Relaxed structures from a DFT study of a free-standing 0.86 nm diameter [111] nanowire of Mo (Im-3m); 10 atoms per repeat

They can include metastable forms, forms that only their symmetry keeps from distorting, and reference structures, such as a clean host or a free molecule. Many lattices were held, and may come from another functional.

A wire (10 Mo atoms, spin-polarized), relaxed in r2SCAN:
10
Lattice="2.7315 0 0 0 18.7 0 0 -9.35 16.1947" pbc="T F F"
Mo 0.96 4.102 4.907
Mo 1.7 6.51 4.919
Mo 1.821 2.808 7.02
Mo 2.721 5.324 6.974
Mo 0.96 7.725 6.998
Mo 2.682 1.625 9.196
Mo 0.921 4.026 9.221
Mo 1.821 6.542 9.175
Mo 1.943 2.84 11.275
Mo 2.681 5.248 11.288
